tetragonal ScNiGa₅ (P4/mmm), (102) slab, spin-paired calculation by r²SCAN => WF 4.28 eV
hexagonal ThFe₄Co (P6̄m2), (112̄2) slab by r²SCAN => WF 3.68 eV
Cu2InSe2S (Cmc21), (010) surface by r²SCAN => WF 5.55 eV
tetragonal TbMn₂Ge₂ (I4/mmm), (112) slab by r²SCAN => WF 4.20 eV
orthorhombic NdRhIn₂ (Cmcm), (170) slab by r²SCAN => WF 3.51 eV
Zr3Zn11 (Immm), (012) surface by r²SCAN => WF 4.17 eV
Zr3Co (Cmcm), (021) surface by r²SCAN => WF 3.19 eV
tetragonal LiPrSb (P4/nmm), (001) slab by r²SCAN => WF 2.89 eV
hexagonal Zr₂TlC (P6₃/mmc), (101̄2) slab by r²SCAN => WF 3.21 eV
CuAl2-type Ta2Ni (I4/mcm), (312) surface, no spin by r²SCAN => WF 4.25 eV
monoclinic Ni₅O₄(AsO₄)₂ (C2/m), (100) slab by r²SCAN => WF 8.32 eV
rhombohedral Y₄Mg₃Tl (R3̄m), (011̄8) slab by r²SCAN => WF 3.74 eV
tetragonal KNi₂S₂ (I4/mmm), (105) slab by r²SCAN => WF 3.31 eV
hexagonal Ti₂Sn (P6₃/mmc), (112̄0) slab by r²SCAN => WF 4.29 eV
Ba3SnN (P63/mmc), (10-10) surface by r²SCAN+rVV10 => WF 2.77 eV
C14 Laves phase ScTc₂, (101̄1) slab by r²SCAN => WF 3.41 eV
hexagonal Ti₃RhC₂ (P6₃/mmc), (101̄0) slab by LDA => WF 4.52 eV
Ni3B (Pnma), (111) surface, no spin by r²SCAN => WF 4.73 eV
tetragonal KAg₉Zn₂ (I4₁/amd), (101) slab by r²SCAN => WF 3.49 eV
orthorhombic Ti₂AsH (Cmcm), (011) slab by r²SCAN => WF 3.75 eV
epsilon carbide (Fe₃C), (112̄2) slab by r²SCAN => WF 4.34 eV
hexagonal CaPt₆Ga₄ (P6̄m2), (112̄2) slab by r²SCAN => WF 4.33 eV
hexagonal Sr₃IrN₃ (P6₃/m), (101̄0) slab by r²SCAN => WF 2.45 eV
monoclinic Dy₂PdGe (P2₁/m), (100) slab by r²SCAN => WF 3.14 eV